[DFT-LDA] Al8RbY in C2/m: mean atomic volume = 20.7 Å³/atom
[RPBE] AlTa4Te8 in F-43m (remark: doubtful): DOS within ~0.4 eV of E_F = 0.460 states/eV per atom
[PET-OMat-S+D3(BJ) (machine-learned potential)] AlGaN2 in P3m1, +1.5% [1-100] uniaxial strain: ΔE vs. the undeformed cell = 2.408 meV atom⁻¹, uniaxial stress (tension positive) = 4.690 GPa
[DFT (PBE)] CMoTi in R3m: mean atomic volume = 12.8 Å³/atom
[DFT (PBEsol)] Sn2SeTe in R-3m, at 3 GPa: mean atomic volume = 27.1 Å³/atom
[AM05] Cl3KNa2 in Immm, +1% [100] uniaxial strain: calculated energy gap = 4.98 eV
[DFT (PBEsol)] BaCa2S3 in P-3m1, in the unit cell of BaSr2S3: calculated energy gap = 2.10 eV
[DFT-LDA] half-Heusler BiMgNi in F-43m, P = 3 GPa: DOS within ~0.2 eV of E_F = 0.478 states/eV per atom, ⟨v_F⟩ = 6.748 10⁵ m/s
[DFT (PBE)] YNbPdZn in Pm, on the lattice of YNbNiZn: average nearest-neighbor distance = 2.671 Å, mean distance d_avg of the 5 nearest atoms from the Pd site = 2.675 Å
[rVV10] Ge2InSbTe5 in P3m1, -1.5% uniaxial strain along [1-100]: ΔE vs. the undeformed cell = 0.882 meV atom⁻¹, uniaxial stress (tension positive) = -0.594 GPa
[DFT (PBEsol)] MoO5W in Amm2: DOS within ~0.4 eV of E_F = 0.319 states/eV per atom
[CHGNet 0.3.0 (machine-learned potential)] NaLaAlTaO6 in F-43m: polycrystalline shear modulus in the Voigt-Reuss-Hill approximation = 77.53 GPa, Young's modulus E in the Hill approximation = 202.3 GPa, elastic tensor component C11 = 300.0 GPa, elastic tensor component C12 = 109.3 GPa, elastic tensor component C44 = 67.48 GPa, Poisson's ratio from the Hill-averaged bulk and shear moduli = 0.305
[PET-MAD-S 1.6 (machine-learned potential)] As2Cd2Sr in P-3m1, +1% [1-100] uniaxial strain: ΔE vs. the undeformed cell = 0.640 meV atom⁻¹, uniaxial stress (tension positive) = 0.800 GPa
[DFT (PBE)] SnBiInTe4, sheet (remark: doubtful): E_vac − E_CBM = 4.54 eV
[GW (G₀W₀@PBE)] anduoite (ruthenium diarsenide), P = 8 GPa: calculated energy gap = 0.84 eV; vs experimental value: RuAs2 (Pnnm) at ambient pressure: band gap 0.8 eV
[r2SCAN meta-GGA] GeN4OSeSi3 in P1, +0.75% (100) biaxial strain: largest Se–ligand distance in the first coordination shell = 2.283 Å, out-of-plane strain normal to (100) = -0.266 %